With hybrid DFT (HSE06), we obtain for the Hg_Ga defect in CdGaNO (Pca2_1) (substituted fraction x = 1/8) a substitution energy E_sub of 5.5 eV.
Calculations on the Se_I defect in Ba2AgO6I (R-3) (substituted fraction x = 1/4) with PBEsol+D3(BJ) (remark: doubtful: it includes the strain energy of another functional's geometry) yield a substitution energy E_sub of 0.5 eV.
Calculations on the Li_Pd defect (4-fold site) in Ba2YPd3Sb4 (C222) (substituted fraction x = 1/9) with SevenNet-l3i5 (machine-learned potential) yield a substitution energy E_sub of 0.0 eV.
With SevenNet-0 (machine-learned potential), we obtain for the N_O defect (site 1 of 3) in CaRuBi2O8 (P2/m) (substituted fraction x = 1/16) (remark: doubtful) a substitution energy E_sub of 4.2 eV.
Calculations on the Pt_Ru defect (site 1 of 3) in Ru7B3 (P6_3mc) (substituted fraction x = 1/28) with MACE-MPA-0 (machine-learned potential) yield a substitution energy E_sub of 0.0 eV.
With mBEEF, we obtain for the S_Po defect in FrHPo (Amm2) (substituted fraction x = 1/12) (remark: doubtful: it includes the strain energy of another functional's geometry) a substitution energy E_sub of 0.2 eV.
With WC, we obtain for the Pd_Li defect (site 2 of 3) in Li5HF4 (R-3m) (substituted fraction x = 1/20) (remark: doubtful: it includes the strain energy of another functional's geometry) a substitution energy E_sub of 2.7 eV.
With hybrid DFT (HSE06), we obtain for the Sb_Se defect in Pb2SnS2Se (P-3m1) (substituted fraction x = 1/4) (remark: doubtful: it includes the strain energy of another functional's geometry) a substitution energy E_sub of 2.0 eV.